1. rearranged form of amorphous HfO2 with F, recoil ejection of F from the surface, kick along the outward normal to the F atom, which has 2 F-Hf bonds to the surface and lies 1.66 Å below the highest atom, 1.19 nm² cell at 0 K: PBEsol on r2SCAN geometries (remark: not checked against measurements; a learned potential made the glass) neutral F removal energy at frozen geometry 7.79 eV